Q: What does SG4 give for V_Ni^× (site 3 of 3) in TaNi7 (space group P-6m2) (24-site supercell, μ_Ta at the Ta-rich limit) (remark: doubtful: it includes the strain energy of another functional's geometry)?
A: The energy of formation is 1.71 eV.